Computed values

HfPtS4 (hafnium platinum sulfide) (P2/m), (100) plane strained biaxially by +1% by DFT-HSE06 => calculated smallest valence-to-conduction band gap at the same k-point 1.872 eV
wurtzite cadmium(II) selenide (P6_3mc) by DFT-PBE => electron band mass 0.07 m_e [measured: electron mass = 0.13 m_e (at Γ)]